Computed values

According to HSE06, a pair made of K at an interstitial site and Ga substituting for Si in low quartz (silica) (charge +1, spin 1/2, about C1 symmetry, nucleus: K with 8 O at 2.42 to 3.07 Å, part of the defect, 3.27 Å from the atom with the most spin) (remark: HSE06, which gave the structure, may spread the hole too far; the isotropic part lacks core polarization) has a smallest-magnitude principal value of the ³⁹K hyperfine tensor of -0.09 MHz, a ³⁹K hyperfine coupling, principal component of middle absolute value of -0.26 MHz and a ³⁹K Azz (principal hyperfine value of largest magnitude) of -0.28 MHz.